DFT-HSE06 predicts that the neutral Se vacancy (site 3 of 6) in beta-KP2SbSe6 in P2_1 (simulation box of 40 atoms) has a largest shift of a host atom of 0.742 Å.
DFT-r2SCAN predicts that neutral Zr on the La site (14-fold site) in La2Zr2GeO9 in C2/m (simulation box of 28 atoms) has a largest shift of a host atom of 0.854 Å.
DFT-r2SCAN predicts that the neutral H interstitial in RbKSe5 in Cm (simulation box of 28 atoms) has a largest shift of a host atom of 0.545 Å.
DFT-r2SCAN gives the neutral H interstitial in LiO (lithium peroxide) in P4_2/mnm (simulation box of 32 atoms) a largest shift of a host atom of 0.717 Å.